Computed values

HSE06 on r²SCAN geometries run on amorphous InGaZnO4 of low density (5.53 g/cm³), O atom (bonded to 1 In, 1 Ga and 1 Zn at 1.80 to 2.17 Å), defect-free, quenched sample 4 (remark: such values missed their lab check; a learned potential made the glass) finished: oxygen-17 quadrupolar coupling C_Q = 4.91 MHz